Within B3LYP-D4/C-PCM with 12 explicit outer waters, the [Al(CHO2)(H2O)5]²⁺ complex in water (octahedral, singlet, ligand bound by 1 carboxyl O; ligand, in any protonation state: formate) is found to have a mean bond length from Al to the ligand's carboxyl O of 1.891 Å, a mean bond length from Al to water of 1.916 Å, a number of hydrogen bonds donated to the outer waters of 9 and a number of hydrogen bonds accepted from the outer waters of 3. Within B3LYP-D4/C-PCM with 12 explicit outer waters, the [Al(C7H5O2)(H2O)5]²⁺ complex in water (octahedral, singlet, ligand bound by 1 carboxyl O; ligand, in any protonation state: benzoate) is found to have a mean bond length from Al to the ligand's carboxyl O of 1.886 Å, a mean bond length from Al to water of 1.914 Å, a number of hydrogen bonds donated to the outer waters of 9 and a number of hydrogen bonds accepted from the outer waters of 3. Within B3LYP-D4/C-PCM with 12 explicit outer waters, the [Al(C4H5NO4)(H2O)3]⁺ cation in water (octahedral, singlet, ligand bound by 1 amine N and 2 carboxyl O; ligand, in any protonation state: L-aspartate) is found to have a mean bond length from Al to the ligand's carboxyl O of 1.893 Å, a mean bond length from Al to the ligand's amine N of 2.016 Å, a mean bond length from Al to water of 1.910 Å, a number of hydrogen bonds donated to the outer waters of 8 and a number of hydrogen bonds accepted from the outer waters of 4. aqueous [Al(C6H6O7)(H2O)3]⁺ (octahedral, singlet, ligand bound by 1 alcohol OH and 2 carboxyl O, protonated at carboxyl O and coordinated alcohol O; ligand, in any protonation state: citrate) was studied in B3LYP-D4/C-PCM with 12 explicit outer waters, where its mean bond length from Al to the ligand's carboxyl O equals 1.875 Å, its mean bond length from Al to the ligand's alcohol OH equals 1.994 Å, its mean bond length from Al to water equals 1.886 Å, its number of hydrogen bonds donated to the outer waters equals 7 and its number of hydrogen bonds accepted from the outer waters equals 4. aqueous [Al(C2O4)(H2O)4]⁺ (octahedral, singlet, ligand bound by 2 carboxyl O; ligand, in any protonation state: oxalate) was studied in B3LYP-D4/C-PCM with 12 explicit outer waters, where its mean bond length from Al to the ligand's carboxyl O equals 1.901 Å, its mean bond length from Al to water equals 1.906 Å, its number of hydrogen bonds donated to the outer waters equals 8 and its number of hydrogen bonds accepted from the outer waters equals 3.